Calculated properties

Calculations on SnSi<sub>5</sub>C<sub>6</sub> [P3m1, trigonal] (+2.4% biaxial strain in the (0001) plane, other dimensions held) with GLLB-SC yield a harmonic average of the effective mass of holes over crystal directions of 0.700 m_0.

Calculations on Sc<sub>3</sub>AlO<sub>6</sub> [R3, rhombohedral] with DFT (PBEsol) yield a bulk modulus K of 192 GPa.